We ran DFT-HSE06 on La on B's site in zinc-blende BP [F-43m] (remark: not converged with the cell's size; unreliable, as a larger cell changes the relaxation energy greatly) and found that its lattice relaxation energy for electron capture by the +1 charge state is 0.13 eV.
When the reaction Al(C2H5)Cl* → AlCl* + C2H5* on Al-terminated Ni2Al3(10-11) is calculated with RPBE//rev-vdW-DF2 (remark: this method puts whole depositions too far uphill), the energy of reaction with all species adsorbed separately is -0.54 eV.
We ran DFT-r2SCAN on a Zn atom (bonded to 4 O; 3.88 Å from the defect) at an O vacancy (charge +2; the missing O was bonded to 1 Ga and 2 Zn; nearest metals Zn at 1.7 Å, Ga at 2.6 Å, Zn at 3.1 Å, Zn at 3.2 Å and Ga at 3.3 Å) in non-crystalline Ga-Zn oxide of metal composition Ga:Zn = 1:2 (remark: not checked against measurements; a learned potential made the glass; without the cell's charged background, about 0.2 eV higher per unit of positive charge; with the core hole its sign may differ) and found that its initial-state Zn 1s core-level shift (CLS) from the mean Zn binding energy in the defect-free film is 0.10 eV and its initial-state Zn 1s core-level binding energy shift relative to the same atom in the defect-free structure is -0.18 eV.
When a single Zr adatom at a B step (with a triangular microfacet) of Al(111) is calculated with transition-state theory on RPBE with r²SCAN+rVV10's prefactor (remark: the same calculation in r2SCAN+rVV10 missed its lab check on barriers; the adatom is metastable, as it's lower once it enters or rearranges the surface; the prefactor is assumed, and may be tenfold off), the terrace diffusion hop rate per path at 25 °C is 1.3e+09 s⁻¹, the terrace diffusion hop rate per path at 100 °C is 5.6e+09 s⁻¹, the terrace diffusion hop rate per path at 250 °C is 3e+10 s⁻¹ and the terrace diffusion hop rate per path at 400 °C is 7.7e+10 s⁻¹.
We ran DFT-r2SCAN on the Sc–C complex (Sc_Si–C_i) in 4H-silicon carbide [P6_3mc, hexagonal] (Si_k site, net magnetic moment 0 μB when the charge is +3 and 1 μB when it is +2) (remark: the same atoms are lower as another defect; one charge is never the lowest (negative U); an unsure charge correction; one charge would lose its carrier to a band; such energies were too low in their lab check) and found that its vertical photoluminescence energy for electron capture at charge +3 is 2.23 eV and its vertical photoionization energy for hole emission from charge state +3 is 0.37 eV.
When a dangling bond on an In atom bonded to two P and one O, close to the interface of In-terminated InP(001) with Al2O3 (0.4 Å into the InP from interface 2, the lower cation-terminated (001) face of InP against Al2O3, total charge 0, reaction: In-H + H′2 → In-H′ + HH′) is calculated with DFT-HSE06 (remark: one path at one site in one model; the products have a lower arrangement; not checked against measurements), the reverse activation energy is 0.48 eV and the total-energy change from initial to final state is 0.21 eV.
When the homogeneous gas-phase protolytic reaction between MoO2Cl2 and CH3CH2OH producing MoO2(CH3CH2O)Cl and HCl is calculated with transition-state theory with Eckart tunneling on CCSD(T)//ωB97X-D3(BJ) (remark: the same calculation in ωB97M-V missed its lab check on rates; its basis overbinds saddles with such heavy atoms, so the barrier is probably too low), the log₁₀ of the rate coefficient in cm³ molecule⁻¹ s⁻¹ at 100 °C in the high-pressure limit is -18.0, the log₁₀ of the rate coefficient in cm³ molecule⁻¹ s⁻¹ at 200 °C in the high-pressure limit is -17.3, the log₁₀ of the rate coefficient in cm³ molecule⁻¹ s⁻¹ at 300 °C in the high-pressure limit is -16.9 and the log₁₀ of the rate coefficient in cm³ molecule⁻¹ s⁻¹ at 400 °C in the high-pressure limit is -16.6.
When a freestanding [100]-oriented nanowire, 0.48 nm in diameter, of OsAl [Pm-3m, cubic] (4 atoms/cell, cell formula Al2Os2, 300 K, I ∥ wire axis) is calculated with RPBE on rescaled r²SCAN geometries (remark: not checked against measurements), the ballistic conductance at -0.2 eV relative to the Fermi level is 5.32 G₀, the ballistic conductance at -0.1 eV relative to the Fermi level is 4.84 G₀, the ballistic conductance at +0.1 eV relative to the Fermi level is 3.82 G₀ and the ballistic conductance at +0.2 eV relative to the Fermi level is 2.61 G₀.
When C on O's site next to interstitial K in α-quartz SiO2 [P3221] (net spin 1 μB at charge 0 and 0 μB at charge -1) is calculated with DFT-HSE06 (remark: such values missed their lab check), the reorganisation energy λ for q = 0, starting at the q = -1 equilibrium geometry is 1.17 eV, the electron–phonon coupling strength (Huang–Rhys factor) in charge state 0, from the geometry of charge state -1 is 19, the effective phonon energy ħΩ in charge state 0, along the 0/-1 configuration coordinate is 51 meV, the reorganisation energy λ for q = -1, starting at the q = 0 equilibrium geometry is 1.19 eV, the electron–phonon coupling strength (Huang–Rhys factor) in charge state -1, from the geometry of charge state 0 is 18 and the effective phonon energy ħΩ in charge state -1, along the 0/-1 configuration coordinate is 55 meV.
When layered hexagonal AlN alloyed with Mg and Zr (8.33% and 8.33% of the cation sublattice, respectively), flat layers imposed (epitaxially strained to the (0001) plane of the wurtzite phase at +1% biaxial strain, single Al40Mg4Zr4N48 SQS) is calculated with r²SCAN+rVV10, the effective coordination number (ECN) of Al is 3.7, the mean interatomic distance from Al to its bonded neighbors is 1.861 angstrom, the effective coordination number (ECN) of Mg is 4.3, the mean interatomic distance from Mg to its bonded neighbors is 2.012 angstrom, the effective coordination number (ECN) of Zr is 4.3 and the mean interatomic distance from Zr to its bonded neighbors is 2.039 angstrom.
We ran DFT-HSE06 on the C–Ga complex (C_N–Ga_Al) in 2H-aluminum nitride (charge +1, spin 1, about C1 symmetry, nucleus: Ga with 3 N at 1.90 to 1.94 Å and 1 C at 2.00 Å, part of the defect, 2.0 Å from the atom with the most spin) and found that its ⁶⁹Ga quadrupolar coupling constant C_Q is -15.0 MHz, its EFG asymmetry (V_xx − V_yy)/V_zz is 0.69, its site spin magnetisation (Voronoi-cell integration) is 0.024 electrons, its integrated s spin density inside the atomic PAW sphere is -0.008 electrons, its l = 1 component of the spin population in the atom's PAW sphere is 0.014 electrons and its d contribution to the site's PAW-sphere spin magnetisation is 0.023 electrons.
We ran HSE06 on r²SCAN geometries on an O atom (bonded to 1 In and 2 Ga; 3.17 Å from the defect) at an O vacancy (charge 0; the missing O was bonded to 1 In and 2 Ga; nearest metals Ga at 1.6 Å, Ga at 1.6 Å, In at 2.9 Å, Ga at 3.1 Å and Zn at 3.1 Å) in amorphous oxide with a metal composition of In:Ga:Zn = 1:2:1 (remark: such values missed their lab check; a learned potential made the glass) and found that its ¹⁷O quadrupolar coupling constant C_Q is 6.05 MHz.
When the B–Sc complex (B_Ga–Sc_Ga) in wurtzite gallium nitride [P6_3mc, hexagonal] (charge +1, Cs symmetry, local vibrational mode: the 2nd highest of 8) is calculated with PBEsol at r²SCAN's lattice, the harm. freq. is 936 cm-1.
When an O atom (bonded to 3 Ga; 3.01 Å from the defect) at interstitial H (charge +1; as a hydroxyl; nearest metals Ga at 2.5 Å, Ga at 2.7 Å, Ga at 2.7 Å, In at 2.7 Å and Ga at 3.3 Å) in non-crystalline In-Ga oxide of metal composition In:Ga = 1:2 is calculated with DFT-r2SCAN (remark: not checked against measurements; a learned potential made the glass; without the cell's charged background, about 0.2 eV higher per unit of positive charge; with the core hole its sign may differ), the initial-state O 1s core-level shift (CLS) from the mean O binding energy in the defect-free film is 0.28 eV and the initial-state O 1s core-level binding energy shift relative to the same atom in the defect-free structure is 0.10 eV.
When the recoil ejection of Hf from the surface of m-HfO2(-111) + 0.8 HF nm⁻² (added to the bare surface) (kick along the outward normal to Hf, 6 Hf-O and 1 Hf-F bonds to the surface, 1.71 Å below the highest atom, 1.31 nm² cell at 0 K) is calculated with DFT-r2SCAN (remark: not checked against measurements), the ΔE for removal of neutral Hf to infinity (all atoms frozen) is 26.09 eV.
When an O atom (bonded to 1 In, 2 Ga and 1 Zn; 3.92 Å from the defect) at an O vacancy with one H 6.0 Å away (charge -1; as H on metal; the missing O was bonded to 1 In and 2 Ga; the metals nearest to the vacant site are In at 2.0 Å, Zn at 2.3 Å, Ga at 2.5 Å, Ga at 3.0 Å and In at 3.1 Å) in amorphous oxide with a metal composition of In:Ga:Zn = 2:3:1 is calculated with DFT-r2SCAN (remark: such values missed their lab check; a learned potential made the glass; it may ionize in a larger cell; metals trap two of the electrons, and in HSE06 such forms are almost never as stable as charge +1), the ¹⁷O quadrupolar coupling constant C_Q is -3.08 MHz and the electric-field-gradient (EFG) asymmetry η is 0.51.